## monoclinic zirconium(IV) oxide in P2₁/c, Ti-F pair (Ti_Zr–F_O), charge -1, spin 1, on the O site with 3 Zr at a mean 2.09 Å, about C1 symmetry, nucleus: F with 2 Zr at 2.15 to 2.26 Å and 1 Ti at 2.20 Å, part of the defect, 2.2 Å from the atom with the most spin
PBEsol on HSE06 geometries results
remark: in a test radical the isotropic part was over 25% off the all-electron value
isotropic ¹⁹F hyperfine coupling a: 12.5 MHz
axial ¹⁹F hyperfine coupling b (A∥ = a + 2b): -3.33 MHz

## ZrSiO4 in I41/amd, Al on Si's site next to F on O's site, charge -1, spin 1/2, about Cs symmetry, nucleus: F with 1 Al at 1.74 Å and 2 Zr at 2.25 to 2.36 Å, part of the defect, 2.25 Å from the atom with the most spin
r2SCAN on HSE06 geometries results
remark: in a test radical the isotropic part was over 25% off the all-electron value
isotropic ¹⁹F hyperfine coupling a: 11.9 MHz
axial ¹⁹F hyperfine coupling b (A∥ = a + 2b): 15.5 MHz

## theta-aluminum(III) oxide in C2/m, N-F pair (N_O–F_O), charge -1, spin 1/2, on the O site with 3 Al at a mean 1.83 Å and the O site with 4 Al at a mean 1.93 Å, about C1 symmetry, nucleus: F with 2 Al at 1.82 to 1.89 Å, part of the defect, 1.82 Å from the atom with the most spin
PBEsol on HSE06 geometries results
remark: this charge is never the stable one; in a test radical the isotropic part was over 25% off the all-electron value
isotropic ¹⁹F hyperfine coupling a: 949 MHz
axial ¹⁹F hyperfine coupling b (A∥ = a + 2b): 42.3 MHz

## sinoite (disilicon dinitride oxide), F-F pair (F_O–F_O), charge -1, spin 1/2, about Cs symmetry, nucleus: F with 2 Si at 1.89 to 1.92 Å, part of the defect, 1.89 Å from the atom with the most spin
PBEsol on HSE06 geometries results
remark: this charge is never the stable one; in a test radical the isotropic part was over 25% off the all-electron value
isotropic ¹⁹F hyperfine coupling a: 368 MHz
axial ¹⁹F hyperfine coupling b (A∥ = a + 2b): 145 MHz

## hafnium(IV) silicate in I4₁/amd, N-F pair (N_O–F_O), charge +1, spin 1/2, about Cs symmetry, nucleus: F with 1 Si at 1.66 Å and 2 Hf at 2.31 to 2.61 Å, part of the defect, 2.58 Å from the atom with the most spin
DD-PBE0 on HSE06 geometries results
isotropic ¹⁹F hyperfine coupling a: -14.9 MHz
axial ¹⁹F hyperfine coupling b (A∥ = a + 2b): 2.09 MHz
net spin on the atom (in its Voronoi cell): -0.001 electrons

## 4H-carborundum, F-Sc pair (Fᵢ–Sc_Si), 4H polytype, charge -1, spin 1/2, on the quasi-cubic site of Si, about C1 symmetry, nucleus: F with 3 Si at 1.88 to 2.14 Å and 1 Sc at 2.11 Å, part of the defect, 2.21 Å from the atom with the most spin
DD-PBE0 on HSE06 geometries results
remark: this charge is never the stable one
isotropic ¹⁹F hyperfine coupling a: 35.6 MHz
axial ¹⁹F hyperfine coupling b (A∥ = a + 2b): 39.5 MHz
net spin on the atom (in its Voronoi cell): 0.022 electrons

## ordered Hf₀.₅Zr₀.₅O₂ in Pc, Si-F pair (Si_Hf–F_O), polar orthorhombic phase, Hf and Zr in alternate (001) planes, charge 0, spin 1/2, on the O site with 2 Hf and 1 Zr at a mean 2.11 Å, about C1 symmetry, nucleus: F with 1 Hf at 2.07 Å and 1 Zr at 2.19 Å, part of the defect, 2.64 Å from the atom with the most spin
r2SCAN on HSE06 geometries results
remark: this charge is never the stable one; in a test radical the isotropic part was over 25% off the all-electron value
isotropic ¹⁹F hyperfine coupling a: 244 MHz
axial ¹⁹F hyperfine coupling b (A∥ = a + 2b): 29.4 MHz

## hafnium(IV) oxide in Pca2₁, F-F pair (F_O–F_O), charge +1, spin 1/2, on the O site with 3 Hf at a mean 2.10 Å and the O site with 3 Hf at a mean 2.10 Å, about C1 symmetry, nucleus: F with 3 Hf at 2.14 to 2.31 Å, part of the defect, 2.31 Å from the atom with the most spin
DD-PBE0 on HSE06 geometries results
remark: this charge is never the stable one; the electron may be partly the host's own
isotropic ¹⁹F hyperfine coupling a: 181 MHz
axial ¹⁹F hyperfine coupling b (A∥ = a + 2b): 32.7 MHz
net spin on the atom (in its Voronoi cell): 0.072 electrons